amorphous InGaZnO4, O atom (bonded to 2 In and 1 Zn at 1.92 to 2.07 Å), defect-free, quenched sample 8 | LAK on r2SCAN geometries (remark: such values missed their lab check; a learned potential made the glass) | quadrupole coupling C_Q of ¹⁷O 4.73 MHz